Formula  Space group  System  Functional  Remark  Result
MgHg₄S₃Te₂  No. 160  -  DFT-HSE06  -  average volume per atom 29.2 Å3/atom
SrCa₃Au₄Sb₄  No. 42  -  DFT-PBEsol  -  near-Fermi-level density of states (DOS, window half-width ≈ 0.4 eV) 0.319 states/eV per atom; largest normal-mode wavenumber at the simulation cell's Brillouin-zone center 189.3 cm⁻¹
Ca₄SOF₄  No. 12  -  MS1  doubtful  average electron effective mass 0.54 m_0
MgSnSe₂  No. 164  -  DFT-PBEsol  -  lowest optical phonon frequency at Γ (imaginary shown as negative) 63.63 cm⁻¹; orientation-averaged phonon thermal conductivity at 300 K 1.639 W m⁻¹ K⁻¹; lattice thermal conductivity perpendicular to the c axis at 300 K 1.543 W m⁻¹ K⁻¹; c-axis phonon thermal conductivity κph at T = 300 K 1.829 W m⁻¹ K⁻¹; average lattice thermal conductivity of the isotopically pure crystal at 300 K 1.649 W m⁻¹ K⁻¹
Zr₃SSe₅  No. 156  +2% equibiaxial strain in (0001), other strain components zero  rVV10  -  strain energy 8.312 meV per atom; average in-plane normal stress (+ tensile, − compressive) 2.498 GPa
ZrPtPdZn  No. 216  -  SevenNet-0 (machine-learned potential)  -  C11 119.1 GPa; C12 156.8 GPa; C44 -44.81 GPa
Hf₃TiPd₂  No. 99  -  WC  doubtful: the result may owe much to the strain of another method's geometry  near-Fermi-level density of states (DOS, window half-width ≈ 0.2 eV) 0.693 states/eV per atom
Ba₃Zr₂SnO₉  No. 164  -  TASK  -  calculated Eg^dir 5.337 eV
Ca₂Cu₂PAs  No. 187  uniaxial strain ∥ [11̄00]: +1.6%  WC+SOC  -  calculated Eg 0.00 eV
GaAlN₂  No. 129  +3% shear, axes [110] and [001]  DFT-PBEsol  -  lowest optical phonon frequency at Γ (imaginary shown as negative) 156.4 cm⁻¹; orientation-averaged phonon thermal conductivity at 300 K 17.18 W m⁻¹ K⁻¹; lattice thermal conductivity perpendicular to the c axis at 300 K 19.42 W m⁻¹ K⁻¹; c-axis phonon thermal conductivity κph at T = 300 K 12.70 W m⁻¹ K⁻¹; average lattice thermal conductivity of the isotopically pure crystal at 300 K 17.25 W m⁻¹ K⁻¹
Zr₂CoNi  No. 11  +1% equibiaxial strain in (001)  DFT (LDA)  -  average volume per atom 15.5 Å3/atom
MgIrZn  No. 107  -  DFT-HSE06  -  near-Fermi-level density of states (DOS, window half-width ≈ 0.2 eV) 0.207 states/eV per atom; Fermi-surface average of vF 9.168 10⁵ m/s
VRh  No. 10  -  HISS  without LO-TO splitting  highest phonon wavenumber at q = 0 (without LO–TO splitting) 322 cm⁻¹
ZnGePAs  No. 160  -  optB86b-vdW  -  average volume per atom 21.7 Å3/atom
Ti₃Ni₃InGa₂  No. 38  -  DFT-r2SCAN  -  average distance d_avg from In to the 4 nearest atoms 2.579 Å
GaAlBAs₃  No. 156  -  DFT-HSE06  -  calculated Eg^dir 1.036 eV